Computed values

Compound  Symmetry  measured  Method  Result
InSrZn  No. 194  -  r2SCAN  enthalpy of formation -0.42 eV per atom
CO2ScV  No. 11  -  r²SCAN+rVV10  enthalpy of formation -2.03 eV per atom
N3TaZr  No. 148  -  r2SCAN  magnetic moment 0.00 μ_B/atom
Sr4Co2O7  C2/m  -  r²SCAN+U  V/N 13.8 Å3/atom
Co2H6LiNb  No. 225  -  r2SCAN  largest atom-resolved magnetic moment 0.59 μ_B; magnetization 0.22 T; Fermi-level spin polarization magnitude 54 %; min(E_non-FM) − EFM 16 meV per magnetic atom
BH5Na2  No. 26  -  r2SCAN  theoretical density 1.11 g/cm3; energy above the convex hull of competing phases 30 meV per atom; cohesive energy Ec 2.83 eV per atom
Co2Fe3  No. 166  -  r2SCAN  enthalpy of formation -0.16 eV per atom
AuGeY  No. 186  -  r2SCAN  theoretical density 9.01 g/cm3; energy above the convex hull of competing phases 74 meV per atom; cohesive energy Ec 4.65 eV per atom; DOS(EF) 0.082 per eV per atom
Zr6NiGa2  P-62m  -  r2SCAN  theoretical density 6.90 g/cm3; energy above the convex hull of competing phases 11 meV per atom; cohesive energy Ec 5.39 eV per atom; DOS(EF) 1.07 per eV per atom
AlCaHSi  No. 156  -  DD-RSH-CAM  calculated excess of the smallest direct bandgap over the fundamental bandgap at the DD-RSH-CAM level 0.81 eV
Li4O4Si  No. 63  -  r2SCAN  ΔE for O2 release 10.73 eV per molecule; first-step weight loss due to O2 release 31.6 %
ZrNbP  Pnma  -  r2SCAN  enthalpy of formation -1.20 eV per atom
Rh3ScZn4  No. 63  -  r2SCAN  magnetic moment 0.00 μ_B/atom
CN4Th2  No. 69  -  r²SCAN+rVV10  enthalpy of formation -1.44 eV per atom
cubic SrMoO3  Pm-3m  -  r2SCAN  magnetic moment 0.00 μ_B/atom
RbAl(SeO4)2  P-3m1  -  r2SCAN  V/N 15.9 Å3/atom
Na4O5Te  No. 79  -  r2SCAN  r2SCAN electronic dielectric constant 2.92
Na3NpO4  No. 69  -  PBE  largest atom-resolved magnetic moment 1.70 μ_B; magnetization 0.21 T; Fermi-level spin polarization magnitude 100 %; min(E_non-FM) − EFM 1 meV per magnetic atom
AlO3V  No. 161  -  r²SCAN+rVV10  V/N 9.2 Å3/atom
KMn2P2  Pnma  -  r2SCAN  theoretical density 3.41 g/cm3; energy above the convex hull of competing phases 136 meV per atom; cohesive energy Ec 3.36 eV per atom; DOS(EF) 0.35 per eV per atom
WZ AlAs  -  AlAs (F-43m): band gap 2.2 eV (298 K)  DD-RSH-CAM with spin-orbit coupling  calculated Eg 2.43 eV
AlNaO2  No. 33  density 2.693 g/cm³ (β)  PBEsol  theoretical density 2.75 g/cm3
Mn4Se2Si  No. 139  -  r2SCAN  enthalpy of formation -0.56 eV per atom
PdTlY  No. 189  -  PBE  theoretical density 9.77 g/cm3; energy above the convex hull of competing phases 0 meV per atom; cohesive energy Ec 3.96 eV per atom; DOS(EF) 0.86 per eV per atom
Co2MnP  No. 225  -  r2SCAN  largest atom-resolved magnetic moment 3.35 μ_B; magnetization 1.61 T; Fermi-level spin polarization magnitude 100 %; min(E_non-FM) − EFM 189 meV per magnetic atom
Mg(OH)2·H2O  No. 1  -  r²SCAN+D3  magnetic moment 0.00 μ_B/atom
LiCoPdF6  R3  -  r²SCAN+U  enthalpy of formation -2.13 eV per atom
Ni2Y13Zn3  No. 71  -  the learned potential PET-OMATPES, at its own relaxed structure and not DFT's  equilibrium volume predicted by a machine-learned interatomic potential 27.17 Å3/atom; ML-potential energy of formation for structures optimised with the same potential -0.197 eV per atom; MLIP energy above competing phases (MLIP-relaxed structures) 46 meV per atom
AsHThTi  No. 129  -  r2SCAN  V/N 17.3 Å3/atom
As2SSn  No. 160  -  r²SCAN+rVV10  V/N 23.9 Å3/atom
Cs3FeS3  No. 189  -  r2SCAN  theoretical density 3.47 g/cm3; energy above the convex hull of competing phases 100 meV per atom; cohesive energy Ec 3.33 eV per atom
O3PbZr  No. 62  O3PbZr (Pbam): density 8.3 g/cm³  r2SCAN  theoretical density 7.59 g/cm3; energy above the convex hull of competing phases 112 meV per atom; cohesive energy Ec 6.04 eV per atom